Calculated properties

According to HISS, MnCo2In3 in P4/mmm (remark: doubtful: it relaxed to a cell whose proportions differ from the given one's by over 8%) has a calculated band-gap energy of 0.00 eV.